Computed values

We ran HSE06 hybrid DFT on HgCr2O4 in #141 and found that its net moment is 0.00 μB/atom. We ran r2SCAN meta-GGA on Co2Ag3Ni3 in Amm2 and found that its net moment is 0.69 μB/atom. We ran HSE06 hybrid DFT on RuGaCl6 in #148 (+1.5% (0001) biaxial strain) and found that its net moment is 0.12 μB/atom. We ran DFT-LDA on FeSn5 in #140 and found that its net moment is 0.32 μB/atom. When Sc4CoCu3 in P4/mmm (-1.2% biaxial strain in the (001) plane) is calculated with r2SCAN meta-GGA (remark: doubtful), the net moment is 0.07 μB/atom. We ran v2-sregTM on CrSn2 in #180 (-0.75% (0001) biaxial strain) and found that its net moment is 0.85 μB/atom. We ran rVV10 on Ti2VMoSe8 in #8 and found that its net moment is 0.09 μB/atom. When Co7Al in #225 (+0.8% (001) biaxial strain) is calculated with r2SCAN meta-GGA, the net moment is 1.45 μB/atom.